{"formula": "Al₂GaN₃", "sg": "Cm, No. 8", "xc": "DFT (r2SCAN)", "electron mass 22° off the a-axis [m0]": 0.28, "m_e*[010] [m0]": 0.28, "electron effective mass at 22° from the normal to the ab plane [m0]": 0.29}